MgYHgTl (F-43m), (110) surface, 12.7 Å film
functional: HSE06
calculated band gap E_g: 0.00 eV